Relaxed structures from a DFT study of CdS (F-43m); in shear on (111) along [11-2]

They can include metastable forms, forms that only their symmetry keeps from distorting, and reference structures, such as a clean host or a free molecule. Many lattices were held, and may come from another functional.

The crystal (CdS), relaxed in r2SCAN with its shear strain held at 1.4% and its other strains free:
{"group": "Cm", "cell": {"a": 7.162, "b": 4.166, "c": 4.178, "beta": 125.58}, "sites": [["Cd", "2a", 0.4997, 0.5, 0.9994], ["S", "2a", 0.2503, 0.5, 0.2506]]}

The crystal (CdS), relaxed in r2SCAN with its shear strain held at 3.5% and its other strains free:
{"group": "Cm", "cell": {"a": 7.113, "b": 4.183, "c": 4.213, "beta": 126.07}, "sites": [["Cd", "2a", 0.4992, 0.5, 0.9985], ["S", "2a", 0.2508, 0.5, 0.2515]]}

The crystal (CdS), relaxed in r2SCAN with its shear strain held at 7% and its other strains free:
{"group": "Cm", "cell": {"a": 7.036, "b": 4.214, "c": 4.271, "beta": 126.97}, "sites": [["Cd", "2a", 0.4984, 0.5, 0.9974], ["S", "2a", 0.2516, 0.5, 0.2526]]}

The crystal (CdS), relaxed in r2SCAN with its shear strain held at 10.5% and its other strains free:
{"group": "Cm", "cell": {"a": 6.964, "b": 4.246, "c": 4.328, "beta": 127.96}, "sites": [["Cd", "2a", 0.4976, 0.5, 0.9965], ["S", "2a", 0.2524, 0.5, 0.2535]]}

The crystal (CdS), relaxed in r2SCAN with its shear strain held at 14% and its other strains free:
{"group": "Cm", "cell": {"a": 6.892, "b": 4.28, "c": 4.382, "beta": 128.98}, "sites": [["Cd", "2a", 0.4969, 0.5, 0.9957], ["S", "2a", 0.2531, 0.5, 0.2543]]}

The crystal (CdS), relaxed in r2SCAN with its shear strain held at 17.5% and its other strains free:
{"group": "Cm", "cell": {"a": 6.826, "b": 4.313, "c": 4.436, "beta": 130.05}, "sites": [["Cd", "2a", 0.4962, 0.5, 0.995], ["S", "2a", 0.2538, 0.5, 0.255]]}

The crystal (CdS), relaxed in r2SCAN with its shear strain held at 21% and its other strains free:
{"group": "Cm", "cell": {"a": 6.764, "b": 4.346, "c": 4.49, "beta": 131.18}, "sites": [["Cd", "2a", 0.4954, 0.5, 0.9944], ["S", "2a", 0.2546, 0.5, 0.2556]]}

The crystal (CdS), relaxed in r2SCAN with its shear strain held at 24.5% and its other strains free:
{"group": "Cm", "cell": {"a": 6.707, "b": 4.378, "c": 4.542, "beta": 132.34}, "sites": [["Cd", "2a", 0.4945, 0.5, 0.9939], ["S", "2a", 0.2555, 0.5, 0.2561]]}

The crystal (CdS), relaxed in r2SCAN with its shear strain held at 28% and its other strains free:
{"group": "Cm", "cell": {"a": 6.653, "b": 4.406, "c": 4.596, "beta": 133.5}, "sites": [["Cd", "2a", 0.4933, 0.5, 0.9929], ["S", "2a", 0.2567, 0.5, 0.2571]]}

The crystal (CdS), relaxed in r2SCAN with its shear strain held at 31.5% and its other strains free:
{"group": "Cm", "cell": {"a": 6.607, "b": 4.43, "c": 4.65, "beta": 134.7}, "sites": [["Cd", "2a", 0.4919, 0.5, 0.9919], ["S", "2a", 0.2581, 0.5, 0.2581]]}

The crystal (CdS), relaxed in r2SCAN with its shear strain held at 35% and its other strains free:
{"group": "Cm", "cell": {"a": 6.56, "b": 4.441, "c": 4.577, "beta": 134.11}, "sites": [["Cd", "2a", 0.0003, 0, 0.0109], ["S", "2a", 0.4997, 0, 0.7391]]}

The crystal (CdS), relaxed in r2SCAN with its shear strain held at 38.5% and its other strains free:
{"group": "Cm", "cell": {"a": 6.516, "b": 4.443, "c": 4.463, "beta": 132.9}, "sites": [["Cd", "2a", 0.0007, 0, 0.0148], ["S", "2a", 0.4993, 0, 0.7352]]}

The crystal (CdS), relaxed in r2SCAN with its shear strain held at 42% and its other strains free:
{"group": "Cm", "cell": {"a": 6.484, "b": 4.431, "c": 4.357, "beta": 131.69}, "sites": [["Cd", "2a", 0.001, 0, 0.0196], ["S", "2a", 0.499, 0, 0.7304]]}

The crystal (CdS), relaxed in r2SCAN with its shear strain held at 45.5% and its other strains free:
{"group": "Cm", "cell": {"a": 6.473, "b": 4.394, "c": 4.266, "beta": 130.52}, "sites": [["Cd", "2a", 0.0012, 0, 0.027], ["S", "2a", 0.4988, 0, 0.723]]}

The crystal (CdS), relaxed in r2SCAN with its shear strain held at 49% and its other strains free:
{"group": "Cm", "cell": {"a": 6.491, "b": 4.319, "c": 4.19, "beta": 129.5}, "sites": [["Cd", "2a", 0.001, 0, 0.0383], ["S", "2a", 0.499, 0, 0.7117]]}

The crystal (CdS), relaxed in r2SCAN with its shear strain held at 43.47% and its other strains free:
{"group": "Cm", "cell": {"a": 6.478, "b": 4.418, "c": 4.318, "beta": 131.2}, "sites": [["Cd", "2a", 0.0011, 0, 0.0226], ["S", "2a", 0.4989, 0, 0.7274]]}

The crystal (CdS), relaxed in PBEsol with its shear strain held at 1.4% and its other strains free:
{"group": "Cm", "cell": {"a": 7.101, "b": 4.131, "c": 4.142, "beta": 125.57}, "sites": [["Cd", "2a", 0.4997, 0.5, 0.9994], ["S", "2a", 0.2503, 0.5, 0.2506]]}

The crystal (CdS), relaxed in PBEsol with its shear strain held at 3.5% and its other strains free:
{"group": "Cm", "cell": {"a": 7.053, "b": 4.147, "c": 4.178, "beta": 126.06}, "sites": [["Cd", "2a", 0.4992, 0.5, 0.9985], ["S", "2a", 0.2508, 0.5, 0.2515]]}

The crystal (CdS), relaxed in PBEsol with its shear strain held at 7% and its other strains free:
{"group": "Cm", "cell": {"a": 6.976, "b": 4.177, "c": 4.235, "beta": 126.95}, "sites": [["Cd", "2a", 0.4984, 0.5, 0.9973], ["S", "2a", 0.2516, 0.5, 0.2527]]}

The crystal (CdS), relaxed in PBEsol with its shear strain held at 10.5% and its other strains free:
{"group": "Cm", "cell": {"a": 6.903, "b": 4.209, "c": 4.291, "beta": 127.92}, "sites": [["Cd", "2a", 0.4976, 0.5, 0.9963], ["S", "2a", 0.2524, 0.5, 0.2537]]}

The crystal (CdS), relaxed in PBEsol with its shear strain held at 14% and its other strains free:
{"group": "Cm", "cell": {"a": 6.835, "b": 4.24, "c": 4.346, "beta": 128.96}, "sites": [["Cd", "2a", 0.4968, 0.5, 0.9956], ["S", "2a", 0.2532, 0.5, 0.2544]]}

The crystal (CdS), relaxed in PBEsol with its shear strain held at 17.5% and its other strains free:
{"group": "Cm", "cell": {"a": 6.768, "b": 4.274, "c": 4.4, "beta": 130.02}, "sites": [["Cd", "2a", 0.4961, 0.5, 0.9948], ["S", "2a", 0.2539, 0.5, 0.2552]]}

The crystal (CdS), relaxed in PBEsol with its shear strain held at 21% and its other strains free:
{"group": "Cm", "cell": {"a": 6.706, "b": 4.305, "c": 4.453, "beta": 131.13}, "sites": [["Cd", "2a", 0.4953, 0.5, 0.9942], ["S", "2a", 0.2547, 0.5, 0.2558]]}

The crystal (CdS), relaxed in PBEsol with its shear strain held at 24.5% and its other strains free:
{"group": "Cm", "cell": {"a": 6.648, "b": 4.337, "c": 4.505, "beta": 132.29}, "sites": [["Cd", "2a", 0.4944, 0.5, 0.9936], ["S", "2a", 0.2556, 0.5, 0.2564]]}

The crystal (CdS), relaxed in PBEsol with its shear strain held at 28% and its other strains free:
{"group": "Cm", "cell": {"a": 6.597, "b": 4.366, "c": 4.557, "beta": 133.49}, "sites": [["Cd", "2a", 0.4934, 0.5, 0.9929], ["S", "2a", 0.2566, 0.5, 0.2571]]}

The crystal (CdS), relaxed in PBEsol with its shear strain held at 31.5% and its other strains free:
{"group": "Cm", "cell": {"a": 6.551, "b": 4.39, "c": 4.61, "beta": 134.69}, "sites": [["Cd", "2a", 0.492, 0.5, 0.9919], ["S", "2a", 0.258, 0.5, 0.2581]]}

The crystal (CdS), relaxed in PBEsol with its shear strain held at 35% and its other strains free:
{"group": "Cm", "cell": {"a": 6.501, "b": 4.404, "c": 4.536, "beta": 134.1}, "sites": [["Cd", "2a", 0.0003, 0, 0.0107], ["S", "2a", 0.4997, 0, 0.7393]]}

The crystal (CdS), relaxed in PBEsol with its shear strain held at 38.5% and its other strains free:
{"group": "Cm", "cell": {"a": 6.451, "b": 4.41, "c": 4.419, "beta": 132.86}, "sites": [["Cd", "2a", 0.0008, 0, 0.0143], ["S", "2a", 0.4992, 0, 0.7357]]}

The crystal (CdS), relaxed in PBEsol with its shear strain held at 45.5% and its other strains free:
{"group": "Cm", "cell": {"a": 6.398, "b": 4.37, "c": 4.217, "beta": 130.43}, "sites": [["Cd", "2a", 0.0014, 0, 0.0259], ["S", "2a", 0.4986, 0, 0.7241]]}

The crystal (CdS), relaxed in PBEsol with its shear strain held at 49% and its other strains free:
{"group": "Cm", "cell": {"a": 6.411, "b": 4.302, "c": 4.139, "beta": 129.38}, "sites": [["Cd", "2a", 0.0013, 0, 0.0366], ["S", "2a", 0.4987, 0, 0.7134]]}

The crystal (CdS), relaxed in PBEsol with its shear strain held at 42% and its other strains free:
{"group": "Cm", "cell": {"a": 6.416, "b": 4.401, "c": 4.312, "beta": 131.63}, "sites": [["Cd", "2a", 0.0011, 0, 0.019], ["S", "2a", 0.4989, 0, 0.731]]}

The crystal (CdS), relaxed in RPBE with the lattice free:
{"group": "F-43m", "cell": {"a": 6.008}, "sites": [["Cd", "4a", 0, 0, 0], ["S", "4c", 0.25, 0.25, 0.25]]}

The crystal (CdS), relaxed in RPBE with its shear strain held at 1.4% and its other strains free:
{"group": "Cm", "cell": {"a": 7.324, "b": 4.26, "c": 4.272, "beta": 125.57}, "sites": [["Cd", "2a", 0.4998, 0.5, 0.9996], ["S", "2a", 0.2502, 0.5, 0.2504]]}

The crystal (CdS), relaxed in RPBE with its shear strain held at 3.5% and its other strains free:
{"group": "Cm", "cell": {"a": 7.275, "b": 4.275, "c": 4.309, "beta": 126.05}, "sites": [["Cd", "2a", 0.4993, 0.5, 0.9986], ["S", "2a", 0.2507, 0.5, 0.2514]]}

The crystal (CdS), relaxed in RPBE with its shear strain held at 7% and its other strains free:
{"group": "Cm", "cell": {"a": 7.197, "b": 4.303, "c": 4.37, "beta": 126.92}, "sites": [["Cd", "2a", 0.4985, 0.5, 0.9975], ["S", "2a", 0.2515, 0.5, 0.2525]]}

The crystal (CdS), relaxed in RPBE with its shear strain held at 10.5% and its other strains free:
{"group": "Cm", "cell": {"a": 7.125, "b": 4.334, "c": 4.43, "beta": 127.89}, "sites": [["Cd", "2a", 0.4978, 0.5, 0.9967], ["S", "2a", 0.2522, 0.5, 0.2533]]}

The crystal (CdS), relaxed in RPBE with its shear strain held at 14% and its other strains free:
{"group": "Cm", "cell": {"a": 7.056, "b": 4.364, "c": 4.488, "beta": 128.9}, "sites": [["Cd", "2a", 0.4971, 0.5, 0.9959], ["S", "2a", 0.2529, 0.5, 0.2541]]}

The crystal (CdS), relaxed in RPBE with its shear strain held at 17.5% and its other strains free:
{"group": "Cm", "cell": {"a": 6.996, "b": 4.393, "c": 4.547, "beta": 130.01}, "sites": [["Cd", "2a", 0.4964, 0.5, 0.9953], ["S", "2a", 0.2536, 0.5, 0.2547]]}

The crystal (CdS), relaxed in RPBE with its shear strain held at 21% and its other strains free:
{"group": "Cm", "cell": {"a": 6.936, "b": 4.421, "c": 4.604, "beta": 131.1}, "sites": [["Cd", "2a", 0.4955, 0.5, 0.9946], ["S", "2a", 0.2545, 0.5, 0.2554]]}

The crystal (CdS), relaxed in RPBE with its shear strain held at 24.5% and its other strains free:
{"group": "Cm", "cell": {"a": 6.882, "b": 4.449, "c": 4.662, "beta": 132.24}, "sites": [["Cd", "2a", 0.4947, 0.5, 0.9939], ["S", "2a", 0.2553, 0.5, 0.2561]]}

The crystal (CdS), relaxed in RPBE with its shear strain held at 28% and its other strains free:
{"group": "Cm", "cell": {"a": 6.833, "b": 4.475, "c": 4.719, "beta": 133.42}, "sites": [["Cd", "2a", 0.4937, 0.5, 0.9932], ["S", "2a", 0.2563, 0.5, 0.2568]]}

The crystal (CdS), relaxed in RPBE with its shear strain held at 31.5% and its other strains free:
{"group": "Cm", "cell": {"a": 6.794, "b": 4.496, "c": 4.777, "beta": 134.62}, "sites": [["Cd", "2a", 0.4924, 0.5, 0.9923], ["S", "2a", 0.2576, 0.5, 0.2577]]}

The crystal (CdS), relaxed in RPBE with its shear strain held at 35% and its other strains free:
{"group": "Cm", "cell": {"a": 6.743, "b": 4.511, "c": 4.711, "beta": 134.15}, "sites": [["Cd", "2a", 0.0003, 0, 0.0095], ["S", "2a", 0.4997, 0, 0.7405]]}

The crystal (CdS), relaxed in RPBE with its shear strain held at 38.5% and its other strains free:
{"group": "Cm", "cell": {"a": 6.696, "b": 4.515, "c": 4.595, "beta": 132.91}, "sites": [["Cd", "2a", 0.0007, 0, 0.0126], ["S", "2a", 0.4993, 0, 0.7374]]}

The crystal (CdS), relaxed in RPBE with its shear strain held at 42% and its other strains free:
{"group": "Cm", "cell": {"a": 6.656, "b": 4.511, "c": 4.484, "beta": 131.66}, "sites": [["Cd", "2a", 0.0012, 0, 0.0165], ["S", "2a", 0.4988, 0, 0.7335]]}

The crystal (CdS), relaxed in RPBE with its shear strain held at 45.5% and its other strains free:
{"group": "Cm", "cell": {"a": 6.622, "b": 4.499, "c": 4.379, "beta": 130.37}, "sites": [["Cd", "2a", 0.0018, 0, 0.021], ["S", "2a", 0.4982, 0, 0.729]]}

The crystal (CdS), relaxed in RPBE with its shear strain held at 52.5% and its other strains free:
{"group": "Cm", "cell": {"a": 6.602, "b": 4.42, "c": 4.199, "beta": 127.92}, "sites": [["Cd", "2a", 0.0024, 0, 0.0356], ["S", "2a", 0.4976, 0, 0.7144]]}

The crystal (CdS), relaxed in RPBE with its shear strain held at 56% and its other strains free:
{"group": "Cm", "cell": {"a": 6.632, "b": 4.328, "c": 4.124, "beta": 126.96}, "sites": [["Cd", "2a", 0.0019, 0, 0.049], ["S", "2a", 0.4981, 0, 0.701]]}

The crystal (CdS), relaxed in RPBE with its shear strain held at 49% and its other strains free:
{"group": "Cm", "cell": {"a": 6.604, "b": 4.47, "c": 4.285, "beta": 129.11}, "sites": [["Cd", "2a", 0.0023, 0, 0.0273], ["S", "2a", 0.4977, 0, 0.7227]]}
